DFT results

[PBEsol] BeHgS2 in P-4m2: B0 = 76 GPa
[PBEsol] In2PN in P-4m2: B0 = 91 GPa
[PBEsol] NiCuRu2 in P3m1, No. 156: B0 = 249 GPa
[LDA] B1 zirconium nitride: B0 = 284 GPa [observed: bulk modulus 248 GPa]
[PBEsol] Cu2BaSe2 in I4/mmm, No. 139: B0 = 65 GPa
[RPBE] LaBr3 (lanthanum bromide) in P63/m, No. 176, on the lattice of LaCl3: B0 = 52 GPa
[PBEsol] In2MgGeN4 in I-4, No. 82: B0 = 146 GPa
[PBEsol] NaCl-type barium sulfide, -1.6% biaxial strain in the (110) plane: B0 = 51 GPa [observed: unstrained BaS (Fm-3m): bulk modulus 55.1 GPa (diamond-anvil powder XRD)]